Calculations on the (110) surface of Mg5Bi2Se2 (space group I-42d) with r2SCAN+rVV10 yield an ionization potential of 4.70 eV. With r2SCAN+rVV10, we obtain for Cs2PrTe2Br (space group P-3m1) an average electron effective mass of 0.68 m₀. Calculations on ferroelectric LiNbO3 with HSE06 yield a calculated smallest direct gap of 5.10 eV and a calculated band gap with SOC of 4.99 eV. In experiments on LiNbO3 (R3c), the smallest direct gap is 3.8 eV (single crystal, optical absorption) and the band gap is 4.0 eV (approximate value). Calculations on Ir3Pd13Sb16 (iridium palladium antimonide) (space group P-3m1, no. 164) with r²SCAN yield a cell volume per atom of 20.4 Å^3/atom. Calculations on Sr3LaZr4AsO11 (space group P2_1, no. 4) with r²SCAN yield a calculated band gap of 1.65 eV. With r²SCAN, we obtain for MnCoNiGe (space group P42/mmc) a cell volume per atom of 11.9 Å^3/atom. With r²SCAN, we obtain for In4TiO8 (space group R3) a density of 6.27 g/cm3, an energy relative to competing phases of 62 meV/atom and an energy of cohesion of 4.98 eV per atom. With r2SCAN+rVV10 (on a learned potential's structures, which DFT didn't relax again where its forces were small, with any size correction from that potential's own relaxations), we obtain for Li2MgCl4 (lithium magnesium chloride) (space group P4_122, no. 91) (ion: Mg, by: vacancy, directions: 1) a V_Mg hopping barrier E_mig for the easiest percolating pathway of 0.78 eV. Calculations on Zr3Sn7O20 (space group P2/m) with HSE06 yield a net magnetic moment μ of 0.00 μ_B/atom. Calculations on Ni3ZnGaAl (space group Amm2) with r²SCAN yield a bulk modulus B of 173 GPa. Calculations on the (011) surface of Ac2Pd6Si (space group Pmmn) with LDA yield a surface energy σ of 1.16 J m⁻². With an independent-particle absorption spectrum (r2SCAN, shifted to HSE06's gap), we obtain for Li5Zn2N3 (lithium zinc nitride) (space group R-3m, no. 166) (gap: HSE06, wavelength: 589, thickness: 500) a calculated optical absorption edge minus bandgap of 0.34 eV, an index of refraction at 589 nm of 2.68 and a birefringence at 589 nm of 0.305. With DD-r2SCANH with spin-orbit coupling, we obtain for GaAsO4 (space group P-421m) a calculated band gap of 3.72 eV. With r²SCAN, we obtain for Sc2ON (space group R-3m) a density of 4.46 g/cm3, an energy of cohesion of 6.69 eV per atom and a DOS at the Fermi level of 0.271 per eV per atom. Calculations on Cs2CuBi (space group Cmcm) with PBEsol yield a bulk modulus B of 13 GPa. Calculations on Mg11V10O21 (space group Cm) with r²SCAN yield a cell volume per atom of 9.6 Å^3/atom.